Computed values

According to DFT (r2SCAN), NiAs-type scandium monotelluride has a lattice constant a of 4.157 Å and a unit-cell parameter c of 6.869 Å. Experimentally, it has a = 4.12, c = 6.748 Å (NiAs type).